Simulation summary

α-cristobalite SiO2(101) with 4.9 single silanols per nm², reaction O-Hf(NEt2)3* → O-HfH(NEt2)2* + EtN=CHMe (β-hydride elimination; following O-H* + Hf(NEt2)4 → O-Hf(NEt2)3* + HNEt2; the grafted Hf is bonded to one O and one OH of the surface), 1.63 nm² cell / HSE06-D3(BJ)//r2SCAN+rVV10 (remark: not checked against measurements; other bonds change too) / reaction energy (to the adsorbed products, before desorption): 1.63 eV
amorphous phase of InGaZnO4 (270 K/ps quench), In atom (neighbours O at 2.07, 2.10, 2.16 and 2.17 Å; H at 1.78 Å; nearest metal Zn at 3.14 Å; 1.78 Å from the defect) at an O vacancy holding one H (charge +1; as H on metal; the missing O was bonded to 2 In, 1 Ga and 1 Zn; nearest metals In at 2.0 Å, Zn at 2.2 Å, In at 2.8 Å, Ga at 3.3 Å and Ga at 3.5 Å) / LAK on r2SCAN geometries (remark: such values missed their lab check, which had only other elements; a learned potential made the glass; includes a lasting rearrangement of the glass; the sign means little, as η is near 1) / quadrupole coupling C_Q of ¹¹⁵In: -240 MHz / field-gradient asymmetry η: 0.99
slab model of the tetragonal HfO2 (101) surface (P42/nmc, free-standing, 5 cation layers), indexing cell 3.6 Å × 3.6 Å × 5.2 Å, O-to-NH substitution density of 2 per 45 Å² per side / PBEsol on r2SCAN+rVV10 geometries (remark: not checked against measurements; it may have no barrier to the lower form; sensitive to the arrangement of H; only metastable) / magnitude of the difference between its faces' vacuum levels: 0.00 eV
clean Ru(0001), reaction Ru(C6H6)(chd) → Ru(chd)* + C6H6* (Ru(C6H6)(chd) = (benzene)(1,3-cyclohexadiene)ruthenium) at a full inhibitor layer of acetylacetone (enol) (bound by Hacac → C5H7O2* + ½ H2; 2.5 per nm²), 1.57 nm² supercell, gas pressure 10 Pa / transition-state theory on optB88-vdW//r2SCAN+rVV10 (remark: not checked against measurements; an upper limit; from a constrained structure, not a true saddle; the inhibitors move aside, over an unknown barrier; the true top may be higher; with estimated vibrations) / log10 of the rate constant of the reaction from the adsorbed state in s⁻¹ (250 °C): -10.5
bare Mo(110), reaction [C4H10N]* + MoCl5 → Cl* + [C4H10N]MoCl4* at a full inhibitor layer of butylamine (bound by BuNH2 → C4H10N* + ½ H2; 5.9 per nm²), less one molecule per cell,, 1.54 nm² cell / optB88-vdW//r2SCAN+rVV10 (remark: not checked against measurements; the top may be a constrained point on the way into the layer) / transition-state energy (relative to the separated reactants): -1.25 eV
otherwise H-saturated Si(110), reaction Si2H6(g) → SiH3* + SiH3* (dissociative adsorption) at two top atoms that surface each other across a trough (bare Si and bare Si), slab model with a 1.25 nm² lateral cell / r2SCAN+rVV10 / Si-Si distance at the transition state (a bond that the reaction forms, shorter of two): 2.75 Å / Si-Si distance at the transition state (a bond that the reaction forms, longer of two): 2.96 Å / Si-Si distance at the transition state (a bond that the reaction breaks): 2.44 Å / lower bound on the transition state's imaginary frequency: 271 cm-1